r2SCAN meta-GGA run on BaZnSiO4 (space group I-4, no. 82) finished: maximum thickness-extensional electromechanical coupling k_t² = 2.2 %, highest longitudinal piezoelectric charge constant = 6.8 pC/N, largest e33 over all crystal orientations = 0.45 C/m², largest g33 over all crystal orientations = 85.0 mV m/N, hydrostatic piezoelectric strain constant = 0.0 pC/N, maximum shear-mode piezoelectric charge coefficient = 12.6 pC/N
r²SCAN+rVV10 run on Cs4ZnGe3Cl12 (space group R3m, no. 160) finished: maximum thickness-extensional electromechanical coupling k_t² = 38.5 %, largest e33 over all crystal orientations = 1.09 C/m², maximum effective transverse piezoelectric coefficient e31,f = 0.70 C/m², largest ratio of the squared effective piezoelectric coefficient e31,f to the absolute permittivity = 2.9 GPa, hydrostatic piezoelectric strain constant = 62.9 pC/N, lowest principal piezoelectric d coefficient (E ∥ polar axis) = 13.2 pC/N
r2SCAN meta-GGA run on RbCaIrH6 (space group P3m1) finished: maximum thickness-extensional electromechanical coupling k_t² = 0.2 %, largest e33 over all crystal orientations = 0.08 C/m², maximum effective transverse piezoelectric coefficient e31,f = 0.18 C/m², largest ratio of the squared effective piezoelectric coefficient e31,f to the absolute permittivity = 0.5 GPa, hydrostatic piezoelectric strain constant = 2.5 pC/N, lowest principal piezoelectric d coefficient (E ∥ polar axis) = 0.4 pC/N
r2SCAN meta-GGA run on ZrO(SO4) (space group I-4m2, no. 119) finished: maximum thickness-extensional electromechanical coupling k_t² = 2.1 %, highest longitudinal piezoelectric charge constant = 7.4 pC/N, largest e33 over all crystal orientations = 1.13 C/m², maximum effective transverse piezoelectric coefficient e31,f = 2.20 C/m², largest g33 over all crystal orientations = 28.8 mV m/N, largest ratio of the squared effective piezoelectric coefficient e31,f to the absolute permittivity = 11.5 GPa